Calculated properties

SevenNet-l3i5 (machine-learned potential) gives the neutral oxygen vacancy (site 2 of 4) in monoclinic O8Pb2TeU in No. 14 (24-atom cell, from the pure elements) a formation energy E_f of 2.55 eV.
DFT (r2SCAN) predicts that the neutral strontium vacancy in cubic Au4SbSr in No. 216 (24-atom cell, from the pure elements) has a formation energy E_f of 3.32 eV.
DFT (r2SCAN) gives the neutral sulfur vacancy (site 1 of 2) in rhombohedral In3S2Se2 in No. 160 (28-atom cell, from the pure elements) a formation energy E_f of 1.40 eV.
PET-OMat-S+D3(BJ) (machine-learned potential) predicts that neutral interstitial platinum in monoclinic PtSe4Zr in No. 12 (36-atom cell, from the pure elements) has a formation energy E_f of 0.55 eV.
SevenNet-0 (machine-learned potential) gives the neutral fluorine vacancy in monoclinic BFKO4P in No. 9 (48-atom cell, from the pure elements) a formation energy E_f of 4.63 eV.
DFT (r2SCAN) predicts that a neutral Se interstitial in Bi2Se3 in R-3c (30-atom cell, Se-rich) (remark: doubtful: it includes the strain energy of another functional's geometry) has a formation energy E_f of 0.80 eV.
DFT (r2SCAN) gives the neutral cobalt vacancy in cubic Co4HfSc in No. 216 (24-atom cell, from the pure elements) (remark: doubtful: the cells may be in different spin or electronic states, so their differences needn't come from the stated change) a formation energy E_f of -0.19 eV.
SevenNet-l3i5 (machine-learned potential) gives a neutral Te-on-Se antisite (next to 6 Sb) in ScSbSeTe2 in C2/m (30-atom cell, from the pure elements) (remark: doubtful: it includes the strain energy of another functional's geometry) a formation energy E_f of 0.50 eV.
hybrid DFT (HSE06) predicts that a neutral Ag-on-Sn antisite (site 2 of 3) in La2AgAu3Sn4 in P-4m2 (30-atom cell, from the pure elements) (remark: doubtful: it includes the strain energy of another functional's geometry) has a formation energy E_f of 0.17 eV.
hybrid DFT (HSE06) predicts that the neutral tantalum vacancy in cubic InTa3 in No. 223 (32-atom cell, Ta-rich) (remark: doubtful: it includes the strain energy of another functional's geometry) has a formation energy E_f of 1.87 eV.
AM05 predicts that neutral antisite indium on the calcium sublattice in cubic Ca6InO8 in No. 225 (30-atom cell, from the pure elements) (remark: doubtful: it includes the strain energy of another functional's geometry) has a formation energy E_f of 1.28 eV.
DFT (r2SCAN) predicts that a neutral S-on-Al antisite in CaCu2AlS4 in I-42m (32-atom cell, from the pure elements) has a formation energy E_f of 5.00 eV.